First-principles data

When an isolated pair of neutral Sc and Xe atoms (lowest electronic state found, relative to the separate atoms) is calculated with scalar-relativistic CCSD(T) (remark: not checked against measurements), the energy relative to the separated atoms at R = 0.4 Å is 3526.1 eV, the energy relative to the separated atoms at R = 0.45 Å is 2572.9 eV, the energy relative to the separated atoms at R = 0.5 Å is 1916.7 eV, the energy relative to the separated atoms at R = 0.6 Å is 1078.2 eV, the energy relative to the separated atoms at R = 0.7 Å is 646.6 eV and the energy relative to the separated atoms at R = 0.8 Å is 416.6 eV. We ran scalar-relativistic Hartree-Fock on an isolated pair of neutral Co and Ba atoms (lowest electronic state found, relative to the separate atoms) (remark: not checked against measurements) and found that its energy relative to the separated atoms at R = 2.2 Å is 3.822 eV. When an isolated pair of neutral Li and In atoms (lowest electronic state found, relative to the separate atoms) is calculated with scalar-relativistic ωB97M-V (remark: not checked against measurements), the energy relative to the separated atoms at R = 0.1 Å is 9841.4 eV, the energy relative to the separated atoms at R = 0.125 Å is 6783.6 eV, the energy relative to the separated atoms at R = 0.15 Å is 4934.9 eV, the energy relative to the separated atoms at R = 0.2 Å is 2931.4 eV, the energy relative to the separated atoms at R = 0.25 Å is 1890.9 eV and the energy relative to the separated atoms at R = 0.3 Å is 1259.8 eV. We ran scalar-relativistic ωB97M-V on an isolated pair of neutral Mo and Te atoms (lowest electronic state found, relative to the separate atoms) (remark: not checked against measurements) and found that its energy relative to the separated atoms at R = 1.4 Å is 52.29 eV, its energy relative to the separated atoms at R = 1.5 Å is 34.48 eV, its energy relative to the separated atoms at R = 1.6 Å is 21.69 eV, its energy relative to the separated atoms at R = 1.8 Å is 7.425 eV, its energy relative to the separated atoms at R = 2 Å is 1.289 eV and its energy relative to the separated atoms at R = 2.2 Å is -1.344 eV. When an isolated pair of neutral Ne and W atoms (lowest electronic state found, relative to the separate atoms) is calculated with scalar-relativistic Hartree-Fock (remark: not checked against measurements; lacks spin-orbit coupling, which matters here), the energy relative to the separated atoms at R = 2.4 Å is 0.623 eV, the energy relative to the separated atoms at R = 2.6 Å is 0.379 eV, the energy relative to the separated atoms at R = 2.8 Å is 0.232 eV and the energy relative to the separated atoms at R = 3 Å is 0.142 eV. We ran scalar-relativistic LDA on an isolated system of one neutral beryllium atom and one neutral bismuth atom (most stable electronic state found, E = 0 for the dissociated atoms) (remark: not checked against measurements) and found that its energy relative to the separated atoms at R = 0.15 Å is 9527.2 eV, its energy relative to the separated atoms at R = 0.2 Å is 5322.6 eV, its energy relative to the separated atoms at R = 0.25 Å is 3317.7 eV, its energy relative to the separated atoms at R = 0.3 Å is 2200.3 eV, its energy relative to the separated atoms at R = 0.35 Å is 1508.6 eV and its energy relative to the separated atoms at R = 0.4 Å is 1065.7 eV. We ran scalar-relativistic Hartree-Fock on an isolated pair of neutral Ge and Ba atoms (lowest electronic state found, relative to the separate atoms) (remark: not checked against measurements) and found that its energy relative to the separated atoms at R = 1.3 Å is 67.13 eV, its energy relative to the separated atoms at R = 1.4 Å is 46.60 eV, its energy relative to the separated atoms at R = 1.5 Å is 32.34 eV, its energy relative to the separated atoms at R = 1.6 Å is 22.45 eV, its energy relative to the separated atoms at R = 1.8 Å is 10.89 eV and its energy relative to the separated atoms at R = 2 Å is 5.360 eV. We ran scalar-relativistic Hartree-Fock on an isolated system of one neutral ruthenium atom and one neutral xenon atom (most stable electronic state found, E = 0 for the dissociated atoms) (remark: not checked against measurements) and found that its energy relative to the separated atoms at R = 2.4 Å is 1.929 eV, its energy relative to the separated atoms at R = 2.6 Å is 1.091 eV, its energy relative to the separated atoms at R = 2.8 Å is 0.661 eV, its energy relative to the separated atoms at R = 3 Å is 0.426 eV and its energy relative to the separated atoms at R = 3.25 Å is 0.261 eV. We ran scalar-relativistic r²SCAN on an isolated system of one neutral zinc atom and one neutral lanthanum atom (most stable electronic state found, E = 0 for the dissociated atoms) (remark: not checked against measurements) and found that its energy relative to the separated atoms at R = 0.7 Å is 768.8 eV, its energy relative to the separated atoms at R = 0.8 Å is 456.3 eV and its energy relative to the separated atoms at R = 0.9 Å is 274.3 eV. We ran scalar-relativistic CCSD(T) on an isolated system of one neutral krypton atom and one neutral barium atom (most stable electronic state found, E = 0 for the dissociated atoms) (remark: not checked against measurements) and found that its energy relative to the separated atoms at R = 1.5 Å is 50.51 eV, its energy relative to the separated atoms at R = 1.6 Å is 36.49 eV, its energy relative to the separated atoms at R = 1.8 Å is 19.37 eV, its energy relative to the separated atoms at R = 2 Å is 10.36 eV, its energy relative to the separated atoms at R = 2.2 Å is 5.509 eV and its energy relative to the separated atoms at R = 2.4 Å is 2.908 eV. We ran scalar-relativistic CCSD(T) on an isolated system of one neutral lithium atom and one neutral strontium atom (most stable electronic state found, E = 0 for the dissociated atoms) (remark: not checked against measurements) and found that its energy relative to the separated atoms at R = 0.35 Å is 734.9 eV, its energy relative to the separated atoms at R = 0.4 Å is 538.8 eV, its energy relative to the separated atoms at R = 0.45 Å is 398.7 eV, its energy relative to the separated atoms at R = 0.5 Å is 299.2 eV, its energy relative to the separated atoms at R = 0.6 Å is 177.7 eV and its energy relative to the separated atoms at R = 0.7 Å is 113.3 eV. We ran scalar-relativistic CCSD(T) on an isolated pair of neutral S and Ag atoms (lowest electronic state found, relative to the separate atoms) (remark: not checked against measurements) and found that its energy relative to the separated atoms at R = 2 Å is -1.499 eV and its energy relative to the separated atoms at R = 2.2 Å is -2.087 eV. When an isolated system of one neutral helium atom and one neutral tantalum atom (most stable electronic state found, E = 0 for the dissociated atoms) is calculated with scalar-relativistic MP2 (remark: not checked against measurements), the energy relative to the separated atoms at R = 0.35 Å is 662.3 eV, the energy relative to the separated atoms at R = 0.4 Å is 468.0 eV, the energy relative to the separated atoms at R = 0.45 Å is 337.4 eV and the energy relative to the separated atoms at R = 0.5 Å is 247.2 eV. We ran scalar-relativistic LDA on an isolated system of one neutral sulfur atom and one neutral rubidium atom (most stable electronic state found, E = 0 for the dissociated atoms) (remark: not checked against measurements) and found that its energy relative to the separated atoms at R = 0.5 Å is 1169.8 eV, its energy relative to the separated atoms at R = 0.6 Å is 658.5 eV, its energy relative to the separated atoms at R = 0.7 Å is 405.7 eV, its energy relative to the separated atoms at R = 0.8 Å is 266.4 eV, its energy relative to the separated atoms at R = 0.9 Å is 178.5 eV and its energy relative to the separated atoms at R = 1 Å is 119.0 eV. When an isolated system of one neutral phosphorus atom and one neutral vanadium atom (most stable electronic state found, E = 0 for the dissociated atoms) is calculated with scalar-relativistic LDA (remark: not checked against measurements), the energy relative to the separated atoms at R = 1 Å is 62.38 eV, the energy relative to the separated atoms at R = 1.1 Å is 37.47 eV, the energy relative to the separated atoms at R = 1.2 Å is 22.86 eV, the energy relative to the separated atoms at R = 1.3 Å is 13.49 eV, the energy relative to the separated atoms at R = 1.4 Å is 7.251 eV and the energy relative to the separated atoms at R = 1.5 Å is 2.631 eV. We ran scalar-relativistic MP2 on an isolated pair of neutral Ba and Lu atoms (lowest electronic state found, relative to the separate atoms) (remark: not checked against measurements) and found that its energy relative to the separated atoms at R = 0.4 Å is 8449.2 eV, its energy relative to the separated atoms at R = 0.7 Å is 1281.3 eV, its energy relative to the separated atoms at R = 0.8 Å is 756.3 eV, its energy relative to the separated atoms at R = 0.9 Å is 468.7 eV, its energy relative to the separated atoms at R = 1 Å is 300.8 eV and its energy relative to the separated atoms at R = 1.1 Å is 196.6 eV.